DFT results

Within r2SCAN, migration of the $\mathrm{Zr_{Mo}}$–$\mathrm{V_{Mo}}$ pair in bcc Mo (path: the lowest for long-range travel) (remark: the same calculation in PBEsol missed its lab check) is found to have a ΔP$_{min}$, lowest principal value of the transition-state elastic dipole tensor less the orientational average of the ground-state one (P > 0 for expansion) of -4.3 eV, a middle principal value of the elastic dipole difference between the transition state and the orientational average of the ground state, positive for expansion of 1.6 eV and a max. principal value of the migration dipole tensor, transition state minus orientational average of the ground state (> 0 for expansion) of 3.3 eV.
oxygen vacancy (V_O) in amorphous indium zinc oxide with In:Zn = 1:1 (structure 4, 162 atoms per cell) was studied in HSE06 + transition-state theory with r2SCAN prefactors (remark: a learned potential made the glass; not checked against measurements; the highest saddle's energy is only estimated), where its activation energy of the defect's diffusivity at charge +2, 100 to 400 °C equals 1.42 eV and its log₁₀(D₀ / cm² s⁻¹) for charge state +2, 100–400 °C equals -1.6.